Computed values

compound	symmetry	system	functional	remark	electron affinity [eV]	measured
InGaAlAs3(11-20) slab	P3m1, no. 156	10.3 Å slab	DFT (PBEsol)	-	4.30	-
ordered Sc0.75Al0.25N(11-20) slab	R-3m, no. 166	4.7 Å slab	SCAN	-	3.35	-
BeO	P42/mnm	(001) surface, 12.1 Å film	PBE+D3	-	1.48	BeO (P63mc): electron affinity = 1.5 eV
α-SnO	P4/nmm	sheet, 4 layers	optB88-vdW	-	3.86	SnO (P4/nmm): electron affinity = 3.8 eV (printed film about 4 nm thick, UPS)
CsRbSiBrI5	Imm2	(010) surface, 11.9 Å film	DFT-LDA	-	5.55	-
KBiS2(110) slab	P4/mmm, no. 123	17.8 Å slab	HSE03	doubtful: the step to a band edge, which was taken from another method's bands, may not hold here	4.12	-
MgSnAs2	R3m	(11-20) surface, 8.7 Å film	DFT (PBE)	-	4.52	-
corundum-type In2O3(0001) slab	-	4.9 Å slab	DFT (PBEsol)	-	4.45	In2O3 (Ia-3): electron affinity = 4.5 eV